LC-ωPBE gives a Ga dangling bond with two Sb and one O back-bond near the Al2O3/Ga-terminated GaSb(001) interface (0.2 Å into the GaSb from interface 1, the upper cation-terminated (001) face of GaSb against Al2O3, total charge 0, reaction: Ga• + HF → Ga-F + H) (remark: one path at one site in one model; the released atom ends up bonded, not free; an end point may not be fully relaxed; the path dips below its start; the reactants have a lower arrangement; not checked against measurements) an energy of the initial state relative to the neutral dangling bond alone and HF in the gas of 0.01 eV. ωB97M-V/C-PCM//B3LYP-D4 gives the aqueous oxidation of the Si-C bond in Si(OH)F2-CH2SiH3, a cluster model of SiC or SiCO, by H2SO5 (3 additional explicit waters, 1 M preassociated etchant, alternative (not the lowest) path, multistep oxidation) (remark: this method missed its lab check; probably too high, as this functional overestimates saddles with a long O-O bond) a Gibbs energy barrier at 25 °C (largest rise from the reactants or any minimum reached first) of 159.1 kJ/mol. r2SCAN on HSE06 geometries gives Sn on Ga's site next to a vacancy of Ga in beta-Ga2O3 (C2/m) (charge -1, spin 1/2, on the Ga site with 4 O at a mean 1.84 Å and the Ga site with 4 O at a mean 1.84 Å, about Cs symmetry, nucleus: Ga with 6 O at 1.93 to 2.11 Å, 1.99 Å from the atom with the most spin, mean of 2 alike) (remark: this charge is never the stable one) a quadrupole coupling eQVzz/h of ⁶⁹Ga of 10.1 MHz and a net spin on the atom (in its Voronoi cell) of -0.008 electrons. r²SCAN predicts that an O atom (bonded to 1 In and 2 Ga; 2.76 Å from the defect) at interstitial H (charge -1; as H on metal; nearest metals Ga at 1.5 Å, In at 2.7 Å, Ga at 2.8 Å, Ga at 3.5 Å and Ga at 3.6 Å) in a-InGaO (In:Ga = 1:2) (remark: not checked against measurements; a learned potential made the glass; usually not the lowest form at this charge; includes a lasting rearrangement of the glass; without the cell's charged background, about 0.2 eV higher per unit of positive charge; with the core hole its sign may differ) has an initial-state O 1s binding-energy shift (relative to its element's mean in the defect-free film) of 0.19 eV and an initial-state O 1s binding-energy shift (relative to the same atom without the defect) of -0.21 eV. optB86b-vdW on r2SCAN geometries gives Sb_Al in cubic platinum dialuminide (PtAl2) (Fm-3m, No. 225) (remark: not checked against measurements) a solution energy (against bulk Sb and bulk Al) of 1.07 eV. DD-PBE0 on HSE06 geometries predicts that N_O-Ga_In in bixbyite indium sesquioxide (charge 0, spin 1/2, on the In site with 6 O at a mean 2.19 Å, about C1 symmetry, nucleus: In with 6 O at 2.13 to 2.23 Å, 4.19 Å from the atom with the most spin) (remark: the isotropic part lacks core polarization) has an isotropic ¹¹⁵In hyperfine coupling a of -14.0 MHz and an axial ¹¹⁵In hyperfine coupling b (A∥ = a + 2b) of 0.73 MHz. harmonic transition-state theory on RPBE//rev-vdW-DF2 gives the reaction CHCHCHCHCCH* → CHCHCH* + CHCCH* on Hf/N-terminated HfN(100) a log10 of the forward rate constant in s⁻¹ (200 °C) of 0.3, a log10 of the forward rate constant in s⁻¹ (300 °C) of 2.7, a log10 of the forward rate constant in s⁻¹ (400 °C) of 4.3 and a log10 of the backward rate constant in s⁻¹ (300 °C, per site at unit coverages) of 3.6. HISS gives an O vacancy plus F close to the interface between monoclinic-phase HfO2(001) and amorphous SiO2 (d_int = 2.0 Å (in a-SiO2, from interface #1)) (remark: one site in one model; a nearby site is lower; a lower state of another sort isn't counted; not checked against measurements) a binding energy (positive if bound) relative to a free F atom (Fermi level at the CBM of monoclinic HfO2) of 7.28 eV. HSE06 ΔSCF on r2SCAN+rVV10 geometries predicts that a Ru atom (bonded to 4 O, and to As of the surface) of intact adsorbed RuO4 on clean (110) surface of GaAs (adsorbed at an areal density of 0.74/nm²) (remark: not checked against measurements; partly dissociated, with a bond stretched by over 18%; a bond of the surface opens; less sure, as electrons probably drifted into a level that the hole pulls down; less sure for a transition metal in a compound) has a core-level Ru 3d5/2 binding-energy shift (relative to Ru bonded to 4 O in gaseous RuO4) of -7.41 eV. HSE predicts that Zn_Ga-Sc_Ga in wurtzite gallium(III) nitride (charge 0, spin 1/2, about Cs symmetry, nucleus: Ga with 4 N at 1.93 to 1.96 Å, 1.95 Å from the atom with the most spin, mean of 2 alike) (remark: the isotropic part lacks core polarization) has an isotropic ⁶⁹Ga hyperfine coupling a of -88.1 MHz and an axial ⁶⁹Ga hyperfine coupling b (A∥ = a + 2b) of 1.69 MHz. r²SCAN predicts that Ca diffusing by the vacancy mechanism in hexagonal tantalum mononitride (TaN) (P-62m, No. 189) (Ta-site species + V_Ta pair, chemical-potential range cut off by elemental precipitation or spontaneous vacancies, stability against other compounds not imposed) (remark: this method missed its lab check; may not be converged with the cell's size; diffusion in real samples may be far faster) has an activation energy of diffusion with equilibrium vacancies (Ta-rich) of 7.02 eV and an activation energy of diffusion with equilibrium vacancies (N-rich) of 4.32 eV. BEEF-vdW on rev-vdW-DF2 geometries predicts that an ordered monolayer of the amine C12H27N (R-NH2 → RNH2*, R = dodecyl) on clean iridium (111) surface (remark: this kind of calculation missed its lab check) has a packing density with the lowest energy per molecule (out of 3.93, 4.49 and 5.24) of 3.93 molecules/nm².